Computed values

Q: What does r2SCAN meta-GGA give for tetragonal Au8Pd4Ba [I4/mmm]?
A: The real part of the relative permittivity at 633 nm is -3.6 and the imaginary permittivity ε″ at 633 nm is 14.

Q: What does r2SCAN meta-GGA give for tetragonal CuRuZrSc [P4mm]?
A: The real part of the relative permittivity at 633 nm is 2.6 and the imaginary permittivity ε″ at 633 nm is 18.

Q: What does r2SCAN meta-GGA give for orthorhombic Ru6NbHf5 [Immm]?
A: The real part of the relative permittivity at 633 nm is 9.6 and the imaginary permittivity ε″ at 633 nm is 25.

Q: What does r2SCAN meta-GGA give for cubic Al6WGe [Pm-3]?
A: The real part of the relative permittivity at 633 nm is 16 and the imaginary permittivity ε″ at 633 nm is 28.

Q: What does r2SCAN meta-GGA give for CaPd2As [Pnma]?
A: The real part of the relative permittivity at 633 nm is 3.8 and the imaginary permittivity ε″ at 633 nm is 15.

Q: What does r2SCAN meta-GGA give for Ca2MgIn6 [P-3m1]?
A: The real part of the relative permittivity at 633 nm is -13 and the imaginary permittivity ε″ at 633 nm is 25.

Task: estimate the r2SCAN meta-GGA result for La2Rh4Bi3 [Cmce].
Answer: real part of the relative permittivity at 633 nm 2.7 and imaginary permittivity ε″ at 633 nm 18

Task: estimate the r2SCAN meta-GGA result for tetragonal CoV2B2 [P4/mbm].
Answer: real part of the relative permittivity at 633 nm 4.0 and imaginary permittivity ε″ at 633 nm 26

Task: estimate the r2SCAN meta-GGA result for rhombohedral Ag9Ca2Sr [R-3m].
Answer: real part of the relative permittivity at 633 nm -14 and imaginary permittivity ε″ at 633 nm 4.9

Task: estimate the r2SCAN meta-GGA result for rhombohedral GaZn2PdSc4 [R-3m].
Answer: real part of the relative permittivity at 633 nm 1.1 and imaginary permittivity ε″ at 633 nm 15

Q: What does r2SCAN meta-GGA give for monoclinic Al4PdRh [C2/m]?
A: The real part of the relative permittivity at 633 nm is 7.2 and the imaginary permittivity ε″ at 633 nm is 22.

Task: estimate the r2SCAN meta-GGA result for tetragonal Ni9CeSi2 [I41/amd].
Answer: real part of the relative permittivity at 633 nm -11 and imaginary permittivity ε″ at 633 nm 26

Task: estimate the r2SCAN meta-GGA result for orthorhombic Zn5Zr3 [Cmmm].
Answer: real part of the relative permittivity at 633 nm 3.3 and imaginary permittivity ε″ at 633 nm 21

Task: estimate the r2SCAN meta-GGA result for hexagonal Ni2FeLa [P63/mmc].
Answer: real part of the relative permittivity at 633 nm 5.4 and imaginary permittivity ε″ at 633 nm 23

Q: What does r2SCAN meta-GGA give for tetragonal RhRu2U [P4/mmm]?
A: The real part of the relative permittivity at 633 nm is -0.40 and the imaginary permittivity ε″ at 633 nm is 42.

Task: estimate the r2SCAN meta-GGA result for monoclinic W4B3 [C2/m].
Answer: real part of the relative permittivity at 633 nm -9.7 and imaginary permittivity ε″ at 633 nm 17

Task: estimate the r2SCAN meta-GGA result for orthorhombic SnAgGe2Se4 [Fmm2].
Answer: real part of the relative permittivity at 633 nm 12 and imaginary permittivity ε″ at 633 nm 24

Task: estimate the r2SCAN meta-GGA result for tetragonal BiTaHf2 [P4/mmm].
Answer: real part of the relative permittivity at 633 nm 3.7 and imaginary permittivity ε″ at 633 nm 22

Task: estimate the r2SCAN meta-GGA result for orthorhombic Y3Se2S [Immm].
Answer: real part of the relative permittivity at 633 nm -6.4 and imaginary permittivity ε″ at 633 nm 3.6

Task: estimate the r²SCAN+rVV10 result for monoclinic LiSbPo2 [C2/c].
Answer: real part of the relative permittivity at 633 nm 1.1 and imaginary permittivity ε″ at 633 nm 36

Task: estimate the r²SCAN+rVV10 result for La4SbAsS2 [P2/m].
Answer: real part of the relative permittivity at 633 nm 6.7 and imaginary permittivity ε″ at 633 nm 4.1

Q: What does r2SCAN meta-GGA give for monoclinic GaPt6Ba2Sb [C2/m]?
A: The real part of the relative permittivity at 633 nm is 2.1 and the imaginary permittivity ε″ at 633 nm is 20.

Q: What does r2SCAN meta-GGA give for cubic SnPt7 [Fm-3m]?
A: The real part of the relative permittivity at 633 nm is -12 and the imaginary permittivity ε″ at 633 nm is 25.

Q: What does r2SCAN meta-GGA give for Ca5Ir2Zn5 [C2/m]?
A: The real part of the relative permittivity at 633 nm is -4.0 and the imaginary permittivity ε″ at 633 nm is 11.

Task: estimate the r2SCAN meta-GGA result for orthorhombic SnAlLa2 [Amm2].
Answer: real part of the relative permittivity at 633 nm 8.0 and imaginary permittivity ε″ at 633 nm 16

Q: What does r2SCAN meta-GGA give for tetragonal Al3Ga4InLa2 [P-4m2]?
A: The real part of the relative permittivity at 633 nm is -4.5 and the imaginary permittivity ε″ at 633 nm is 28.

Task: estimate the r2SCAN meta-GGA result for Fr2NaHgF6 [Fm-3m].
Answer: real part of the relative permittivity at 633 nm 2.8 and imaginary permittivity ε″ at 633 nm 0.93

Task: estimate the r2SCAN meta-GGA result for cubic GaIrMnNb [F-43m].
Answer: real part of the relative permittivity at 633 nm 12 and imaginary permittivity ε″ at 633 nm 19

Task: estimate the r2SCAN meta-GGA result for SrIr6SiSb3 [P-6m2].
Answer: real part of the relative permittivity at 633 nm 11 and imaginary permittivity ε″ at 633 nm 21

Task: estimate the r2SCAN meta-GGA result for Heusler TiMnCo2 [Fm-3m].
Answer: real part of the relative permittivity at 633 nm 16 and imaginary permittivity ε″ at 633 nm 28

Q: What does r2SCAN meta-GGA give for La3ScAl8 [P3m1]?
A: The real part of the relative permittivity at 633 nm is -1.9 and the imaginary permittivity ε″ at 633 nm is 31.

Task: estimate the r2SCAN meta-GGA result for Rh2Ge [Pnma].
Answer: real part of the relative permittivity at 633 nm -3.8 and imaginary permittivity ε″ at 633 nm 24